First-principles data

crystal, space group, case, method, result
tungsten digermanide, P6222, -, "r2SCAN, from the Fermi surface", average unscreened plasma frequency 1.59 eV
Bi3AsS3, P21/m, -, r2SCAN+D4, atomic volume 27.3 A^3/atom
Al2GeTe, I-42d, "temperature: 300, mass of: Al, mass: 75.0", "Boltzmann equation in the hybrid HSE06, with Al's mass set to 75", "wave-like tunneling fraction of κL at room temperature from the HSE06 Boltzmann transport equation with one element's atomic mass altered 1.17 %; proportion of heat-carrying phonon scattering due to 4-phonon interactions at room temperature (Peierls-Boltzmann equation, HSE06 hybrid functional, one element assigned a different mass) 9.6 %; Λ50% of κL accumulation (300 K, BTE, HSE06, one element's mass changed) 120.2 nm; lattice thermal conductivity along the a axis at room temperature from the Boltzmann transport equation using HSE06, with the mass of one element altered 13.21 W m⁻¹ K⁻¹; lattice thermal conductivity along the b axis at room temperature from the Boltzmann transport equation in HSE06 with the atomic mass of one element changed 13.21 W m⁻¹ K⁻¹; κph parallel to c at room temperature from the Peierls–Boltzmann equation at the HSE06 level, with one element assigned a different mass 12.83 W m⁻¹ K⁻¹"
Ba2InSbO6, Fm-3m, -, DFT-HSE06, computed direct band gap 2.74 eV